{"formula": "IrSi3As2", "sg": "P1", "xc": "DFT-r2SCAN", "phonon cut-off frequency ν_max [cm⁻¹]": 519, "phonon band center [cm⁻¹]": 261, "Debye temp. (from avg. phonon frequency) [K]": 501, "largest phonon band gap [cm⁻¹]": 43, "phonon zero-point energy EZP [meV per atom]": 48.5, "mass-specific isochoric heat capacity at 298 K [J/(g K)]": 0.302}
{"formula": "La2CuSb4", "sg": "P-4m2", "xc": "PBEsol+SOC", "temperature coefficient of resistance (TCR) at room temperature [% per K]": 0.35, "77 K resistivity [uOhm cm]": 5.0, "electrical resistivity ρ at room temperature of a 8 nm wire oriented along the most favourable of the three axes [uOhm cm]": 35, "current-weighted average electron MFP ⟨ℓ⟩ at room temperature [nm]": 8.2, "Drude scattering time τ at room temperature [fs]": 11, "electronic thermal conductivity κe at room temperature estimated using the Wiedemann-Franz law [W/mK]": 29}
{"formula": "MnAl2TeO8", "sg": "Cmmm", "xc": "r2SCAN+U", "per cent change in a-axis length for a unit-cell volume change of 1 per cent": 0.29, "Δb/b (%) per 1% ΔV/V": 0.52, "linear strain along c (%) per 1% increase in volume": 0.19}
{"formula": "Ba2LaPaO6", "sg": "P2_1/c", "xc": "DFT-r2SCAN", "first moment of the normalized barium partial phonon density of states [cm⁻¹]": 95, "first moment of the normalized lanthanum partial phonon density of states [cm⁻¹]": 140, "first moment of the normalized protactinium partial phonon density of states [cm⁻¹]": 154, "first moment of the normalized oxygen partial phonon density of states [cm⁻¹]": 311}
{"formula": "strontium gallium sulfide (SrGa2S4)", "sg": "Cccm", "xc": "DFT-r2SCAN", "rms atomic displacement of strontium per Cartesian direction at 298 K [Å]": 0.114, "rms atomic displacement of gallium per Cartesian direction at 298 K [Å]": 0.100, "rms atomic displacement of sulfur per Cartesian direction at 298 K [Å]": 0.103}
{"formula": "SrMgGe2O6", "sg": "C2/c", "case": "at 600 K", "xc": "DFT-r2SCAN", "frequency at 50% cumulative lattice thermal conductivity for 100 nm grains [cm⁻¹]": 72, "frequency at 90% cumulative lattice thermal conductivity for 100 nm grains [cm⁻¹]": 299}
{"formula": "cadmium(II) telluride (CdTe)", "xc": "DFT-r2SCAN", "root mean square displacement (RMSD) of cadmium atoms along a single axis at 0 K [pm]": 5.0, "root mean square displacement (RMSD) of cadmium atoms along a single axis at room temperature [pm]": 17.0, "root mean square displacement (RMSD) of tellurium atoms along a single axis at 0 K [pm]": 4.4, "root mean square displacement (RMSD) of tellurium atoms along a single axis at room temperature [pm]": 14.9}
{"formula": "cristobalite-type boron arsenate", "measured": "refractive index = 1.68 (tetragonal, at 589 nm)", "xc": "DFT-r2SCAN", "high-frequency dielectric constant ε∞": 2.85, "ionic dielectric constant ε_ion": 2.57, "refractive index n": 1.69, "optical anisotropy Δn": 0.016, "sub-gap reflectivity R": 0.066, "electronic part of the polarisability (αel) [Å³ per formula unit]": 6.25}
{"formula": "Na3VO3S", "sg": "R3c", "xc": "DFT-r2SCAN", "298 K rms displacement ⟨u_c²⟩^(1/2) of sulfur atoms [Å]": 0.102, "rms displacement of S perpendicular to c at 298 K [Å]": 0.132}
{"formula": "Li8GeO6", "sg": "P63cm", "xc": "DFT-r2SCAN", "dominant Raman mode frequency [cm⁻¹]": 766, "integrated intensity of the strongest Raman line as a percentage of the total": 40, "Raman efficiency (strongest line) [×10⁻⁹ per cm per sr]": 53, "differential Raman cross section per unit volume summed over all lines [×10⁻⁹ per cm per sr]": 130, "⟨ε∞⟩": 2.76}
{"formula": "ZrVP", "sg": "Pnma", "xc": "DFT-r2SCAN", "rms atomic displacement of zirconium per Cartesian direction at 0 K [Å]": 0.032, "rms atomic displacement of vanadium per Cartesian direction at 0 K [Å]": 0.038, "rms atomic displacement of phosphorus per Cartesian direction at 0 K [Å]": 0.043}
{"formula": "EuAl2Se4", "sg": "Cccm", "measured": "EuAl2Se4 (orthorhombic): density = 4.75 g/cm³ (X-ray density)", "xc": "r2SCAN+rVV10", "formation energy relative to the convex hull [meV per atom]": 0.0, "cohesive energy (E_coh) [eV per atom]": 4.39, "ρ [g/cc]": 4.78}
{"formula": "Ag2VO2(PO4)", "sg": "C2/m", "case": "electrons", "xc": "HSE06+SOC", "(PF/τ)_max (300 K) [×10¹⁰ W/(m K² s)]": 14, "(PF/τ)_max (600 K) [×10¹⁰ W/(m K² s)]": 19, "(PF/τ)_max (900 K) [×10¹⁰ W/(m K² s)]": 20}
{"formula": "Mg4As2O", "sg": "I4/mmm", "xc": "DFT-r2SCAN", "mass-specific isochoric heat capacity at 298 K [J/(g K)]": 0.588}
{"formula": "yttrium orthoscandate (YScO3)", "sg": "P6_3cm", "xc": "DFT-r2SCAN", "ordinary refractive index": 1.974, "n (E ∥ c)": 2.029}
{"formula": "RbK2PdF5", "sg": "P4/mbm", "case": "conduction-band electrons", "xc": "r2SCAN+SOC", "remark": "The electrons are so heavy that they may hop rather than move in bands, which the calculation assumes", "Seebeck coefficient at 600 K and a carrier concentration of 1e+18 cm⁻³ [uV/K]": -813, "Seebeck coefficient at 600 K and a carrier concentration of 1e+19 cm⁻³ [uV/K]": -615, "Seebeck coefficient at 600 K and a carrier concentration of 1e+20 cm⁻³ [uV/K]": -416, "Seebeck coefficient at 600 K and a carrier concentration of 1e+21 cm⁻³ [uV/K]": -211}